HNMe2 adsorbed on bare Mo(110), coverage 0.89 per nm², intact by r²SCAN+rVV10 => adsorbate charge state from Bader charge analysis (net charge, electron gain negative) 0.01 e, ΔΦ -0.90 eV
CH$_3$CHOH on Ru(0001) precovered with 1.3 ethylbenzene molecules per nm², 1.59 nm² cell, PhEt: ethylbenzene by rev-vdW-DF2 => sum of net atomic Bader charges over the adsorbate -0.29 e, Δφ on adsorption -0.13 eV, highest harmonic vibrational frequency of the adsorbate 3382 cm-1
H$_2$S on α-cristobalite SiO$_2$ (101) with 4.9 CH$_3$ groups bonded to Si per square nanometre, non-dissociative adsorption, θ = 0.61 nm⁻² by r²SCAN+rVV10 => adsorbate charge state from Bader charge analysis (net charge, electron gain negative) 0.00 e, adsorption-induced vacuum level shift 0.20 eV
HCl-adsorbed fluorinated α-Al$_2$O$_3$(0001) slab with 5.1 terminal and 5.1 bridging F per nm², non-dissociative adsorption, θ = 0.73 nm⁻² by r²SCAN+rVV10 => adsorbate charge state from Bader charge analysis (net charge, electron gain negative) 0.00 e, adsorption-induced vacuum level shift -0.52 eV
CCHCHCHCC adsorbed on Ir(211) by rev-vdW-DF2 => sum of net atomic Bader charges over the adsorbate -0.87 e, adsorbate-induced work function change, one adsorbate per 1.09 nm² -0.71 eV, highest harmonic vibrational frequency of the adsorbate 3057 cm-1
atomic carbon adsorbed on rhodium (111) with CO preadsorbed at 9.9 per nm², surface cell area 1.01 nm² by rev-vdW-DF2 => sum of net atomic Bader charges over the adsorbate -0.34 e, Δφ on adsorption -0.12 eV, highest harmonic vibrational frequency of the adsorbate 561 cm-1
amorphous HfO$_2$ with 6.7 F per nm², with adsorbed CH$_4$, non-dissociative adsorption, θ = 0.84 nm⁻² by r²SCAN+rVV10 (remark: one small patch, and a learned potential made the glass; the surface is metastable, as it has a lower form) => adsorbate charge state from Bader charge analysis (net charge, electron gain negative) 0.01 e, adsorption-induced vacuum level shift -0.15 eV
SiH$_2$OH/t-MoSi$_2$(112) (Si-terminated) by rev-vdW-DF2 => sum of net atomic Bader charges over the adsorbate -0.43 e, adsorbate-induced work function change, one adsorbate per 1.24 nm² -0.42 eV, highest harmonic vibrational frequency of the adsorbate 3589 cm-1
SiMe4 adsorbed on bare CoSi2(111), ending in a Si-Co-Si trilayer, non-dissociative adsorption, θ = 0.91 nm⁻² by r²SCAN+rVV10 => adsorbate charge state from Bader charge analysis (net charge, electron gain negative) -0.04 e, ΔΦ -0.10 eV
pyrrole adsorbed on TiN(111), with a full layer of O in the places of the next N, non-dissociative adsorption, θ = 1.08 nm⁻² by r²SCAN+rVV10 (remark: an idealized termination; a bond of the surface opens) => adsorbate charge state from Bader charge analysis (net charge, electron gain negative) 0.19 e, ΔΦ -2.16 eV
AlCpI adsorbed on Al/Ir-terminated IrAl(110) by rev-vdW-DF2 => sum of net atomic Bader charges over the adsorbate 0.28 e, adsorbate-induced work function change, one adsorbate per 1.02 nm² -0.35 eV, highest harmonic vibrational frequency of the adsorbate 3070 cm-1
MeSH adsorbed on Si(100)-(2×1), with one Cl on each dimer atom, non-dissociative adsorption, θ = 0.85 nm⁻² by r²SCAN+rVV10 => adsorbate charge state from Bader charge analysis (net charge, electron gain negative) 0.01 e, adsorption-induced vacuum level shift 0.03 eV